At the HSE06 level, AuPdPt$_{2}$Mg$_{4}$ (R$\bar{3}$m, no. 166) shows a mean density of states in a window of roughly ±0.2 eV centred on E$_{F}$ of 0.285 states/eV per atom.
At the r²SCAN-L level, Hf4TaSe5Te5 (P3m1) shows a mean density of states in a window of roughly ±0.4 eV centred on E$_{F}$ of 0.291 states/eV per atom.
According to PET-MAD-S 1.6 (machine-learned potential), BiAgF$_{4}$ (Pmn2$_{1}$, no. 31) has a G$_{Hill}$ of 18.11 GPa, a VRH Young's modulus of 49.38 GPa, a Poisson's ratio (Hill) of 0.363, an isotropic aggregate V$_{P}$ of 3.319 km s⁻¹, a speed of sound (shear waves, polycrystal) of 1.540 km s⁻¹ and a Debye characteristic temperature from elastic data of 213.1 K.
At the PBEsol level, AgTl$_{3}$H$_{4}$ (Imm2, no. 44) shows a lowest optical-branch frequency at the BZ center (negative for an imaginary mode) of 21.51 1/cm.
According to TM, Sn$_{2}$In$_{2}$O$_{5}$ (P$\bar{3}$m1, no. 164) (remark: doubtful: it includes the strain energy of another functional's geometry) has a formation energy from the elements of -1.26 eV per atom.
According to r²SCAN+D3(BJ), Pt$_{2}$Ta$_{2}$HfS$_{10}$ (C2/m, no. 12) ((001) biaxial strain, ε = +4.5%) has an atomic volume of 20.8 A^3/atom.
At the AM05 level, Hf5C4O (R-3m) (-2% uniaxial strain along [11-20]) shows a mean density of states in a window of roughly ±0.2 eV centred on E$_{F}$ of 0.275 states/eV per atom.
According to HSE06, Ag$_{3}$Li (Pm$\bar{3}$m, no. 221) (remark: doubtful) has a mean density of states in a window of roughly ±0.2 eV centred on E$_{F}$ of 0.291 states/eV per atom.